## Sn2MnBa3O9 [P-3m1], neutral manganese on the tin site, 30-atom supercell
DFT-r2SCAN results
M_tot per cell: 9 μ_B
largest atomic spin magnetic moment: 2.701 μ_B

## MgCaBa [I4mm], zinc-on-magnesium substitution, sublattice concentration 1/9
DFT-r2SCAN results
ΔE_sub: -0.21 eV

## Mn2LaSiN [Cmcm]
DFT-PBEsol results
remark: not the ground state
net magnetic moment μ: 0.48 μB per atom

## Ag2AuSn [Cmcm]
r2SCAN+SOC results
theoretical bandgap: 0.00 eV

## Sn4Ir4In2Ba [I-42m], lead-on-tin substitution, sublattice concentration 1/12
DFT-PBEsol results
theoretical HOMO-LUMO energy gap ΔEHL: 0.123 eV

## AlSc5Mg4 [P4/mmm], (110) facet, 9.9 Å slab
DFT-HSE06 results
work function Φ: 3.90 eV

## IrAsTe [P213], (001) facet, 15.4 Å slab
HISS results
theoretical bandgap: 1.15 eV

## PdIrLa2 [Amm2]
PET-MAD-S 1.6 (machine-learned potential) results
formation energy: -0.81 eV/atom